Calculated properties

[HSE06] Ge (germanium), B-vacancy complex (B_Ge–Va_Ge), total magnetic moment 0 μB for q = -1 and 1 μB for q = -2 (remark: the spin is unsure; the pair isn't bound at some charges; depends on the cell's size; from an extrapolated curve; such barriers missed their lab check, and real ones can be far lower): classical activation energy for electron capture at charge -1, from the CC diagram = 0.21 eV
[CCSD(T)//ωB97X-D3(BJ)] gas-phase protolysis Si(CH3)(N(CH3)2)(NH2)2 + NH3 → Si(N(CH3)2)(NH2)3 + CH4: enthalpy change of the reaction at 298 K = -71.0 kJ/mol
[harmonic transition-state theory on RPBE//rev-vdW-DF2] CH3NCH* → CH2NCH* + H* on Pt(111): log10 of the forward rate constant in s⁻¹ at 200 °C = 2.1, log10 of the forward rate constant in s⁻¹ at 300 °C = 3.9, log10 of the forward rate constant in s⁻¹ at 400 °C = 5.1, log10(k_rev/s⁻¹) at 300 °C, per site at unit coverages = 6.8
[r2SCAN + Landauer transport] Sn substituted for Si at the (113) twin boundary in TiSi2 (C54 structure), coverage of 2.79 solute atoms per nm², with c the longest axis and a the shortest (remark: this method missed its lab check on pure metals' clean boundaries; may not be converged): impurity-induced excess boundary resistance (resistance × area) = 0.24 fΩ m², area-specific resistance = 1.91 fΩ m², average probability of electron reflection = 53.4 %, conductance per area from the Landauer formula = 0.2796 ×10¹⁵ S/m²
[r2SCAN+rVV10] α-cristobalite SiO2(101) with 4.9 single silanols per nm², band of the antisymmetric Hf-Cl stretch of Cl bonded to Hf (one mode per cell) at the reacting site after the step Sn-O-H* + HfCl4 → Sn-O-HfCl3* + HCl (earlier: SnCl4 binds at O-H and loses Cl as HCl, then H2O replaces the grafted group's Cl with OH, releasing HCl (three times)), 1.6 nm² cell (remark: not checked against measurements; the product may have lower forms; less sure, as it couples to atoms that were held): absolute IR intensity A per cell (E-field perpendicular to the surface) = 0.0 km/mol
[HSE06 ΔSCF] amorphous Al2O3/amorphous In3GaZn2O8 heterostructure, Ga atom (bonded to 3 O at 1.78 to 1.81 Å and 1 F at 1.90 Å; bonded to the added F; 0.9 Å into the amorphous In3GaZn2O8 from the interface) at an O vacancy with added F (charge +1; 1.2 Å into the amorphous In3GaZn2O8 from the interface) in a stack (remark: atoms' shifts narrowly missed their lab check; one small model of the interface): Ga 2p core-electron binding energy shift (ΔCEBE), zeroed at the interior average of the amorphous In3GaZn2O8 film without the defect = 0.38 eV
[optB88-vdW on rev-vdW-DF2 geometries] clean rutile TiO2(110) slab, ordered monolayer of the phosphonic acid C6H6F9O3P (R-PO(OH)2 → RPO3H* + H*, R = 1H,1H,2H,2H-perfluorohexyl, H* on a surface anion), 2.09 molecules/nm², 2 per cell (remark: this kind of calculation missed its lab check; sensitive to the slab's thickness; such changes were mostly too negative): Φ_coated − Φ_uncoated (step in E_vac at zero band bending) = 0.01 eV
[r2SCAN+rVV10 with HSE06 band edges] ordered In0.75Al0.25As [P-43m], Pd at an interstitial site, ordered phase of the alloy (remark: a lower state may be missing; spin-orbit coupling matters here, and is left out; less sure for a partly filled d or f shell): trap level Et − Ev (1+/0) = 0.20 eV, trap depth Ec − Et (1+/0) = 0.84 eV
[LDA on r2SCAN+rVV10 geometries] metal-ferroelectric-metal stack of (001)-oriented P4mm BaTiO3 and Pt(001) electrodes at zero bias, 17-cation-plane film, BaO-ended, fcc Pt epitaxially strained to the film, abrupt interfaces, one polar domain, outermost cation layer at the top interface 100 % La, negative bound charge at the top interface (remark: the same calculation in HSE06 missed its lab check): EC − EF at the interface that the polarisation points away from = 0.79 eV, Schottky barrier for electrons ΦBn (P toward the contact) = 0.93 eV, p-type SBH (polarization away from the interface) = 0.99 eV, Φp (P pointing toward the interface) = 0.85 eV
[r2SCAN+rVV10] lone Cu ad-atom on Zn(0001): d_min(adatom–Zn) at the lowest-energy adsorption site = 2.39 Å, adatom height at the lowest-energy site, relative to the outermost atom of the clean surface = 1.92 Å, q_Bader at the most stable adsorption site = -0.16 e, adatom local spin magnetic moment, magnitude, by Hirshfeld analysis at the energetically most favorable site = 0.00 Bohr magnetons, energy in the hcp hollow less that in the fcc hollow = 0.014 eV
[harmonic transition-state theory on RPBE//rev-vdW-DF2] CH3CH2I* → CH3CHI* + H* on Ir(111) precovered with 2.9 PF3/nm², lateral cell area: 1.03 nm² (remark: further bonds break past the saddle): log10 of the forward rate constant in s⁻¹ at 200 °C = -2.5, log10 of the forward rate constant in s⁻¹ at 300 °C = 0.0, log10 of the forward rate constant in s⁻¹ at 400 °C = 1.8
[RPBE//rev-vdW-DF2] reaction Si3H8* + Cl* → SiH3SiH2SiH2* + HCl* on Ru/Si-terminated CsCl-type RuSi(110) precovered with 7.2 Cl per nm², lateral cell area: 0.97 nm² (remark: an adsorbed state may be short-lived; the surface itself rearranges; the layer rearranges into a higher form than its reference, and a lower one may exist; the barrier may be too high, as the path starts above the reactants' lowest state; the barrier may be too low, as DFT didn't follow the whole path): reverse reaction barrier with respect to separately adsorbed products = 1.08 eV